First-principles data

[transition-state theory on rev-vdW-DF2//r2SCAN+rVV10] amorphous SiO2 with 4.1 OH per nm², reaction O-[C5H13O2Si]* + HfCl4 → O-HfCl3* + [C5H13O2Si]Cl at a full inhibitor layer of trimethoxy(propyl)silane (bound by Si(nPr)(OMe)3 + H* → SiC5H13O2* + CH4O; 2.8 per nm²), 1.45 nm² cell, gas at 10 Pa (remark: not checked against measurements; one patch of a glass that a learned potential made; the slab has a lower form; with estimated vibrations): log10 of net reaction events per site per second at 150 °C, disregarding competing reactions = -26.1, log10 of net reaction events per site per second at 250 °C, disregarding competing reactions = -21.5, log10 of net reaction events per site per second at 350 °C, disregarding competing reactions = -18.4